Simulation summary

HISS gives Ir on Hf's site in monoclinic HfO2 (space group P21/c) (net spin 0 μB at charge +1 and 1 μB at charge 0) (remark: the spin is unsure) a mass-weighted displacement ΔQ between charge states +1 and 0 of 4.16 amu^½ Å and a largest shift in atomic position between the relaxed +1 and 0 charge states of 0.44 Å.
r2SCAN gives Y on Al's site next to a vacancy of Al in wurtzite AlN (space group P63mc) (net spin 2 μB at charge +1 and 3 μB at charge 0, in a metastable form at charge 0) (remark: the same atoms are lower as another defect; a lower electronic state was found) a mass-weighted displacement ΔQ between charge states +1 and 0 of 2.21 amu^½ Å and a largest shift in atomic position between the relaxed +1 and 0 charge states of 0.24 Å.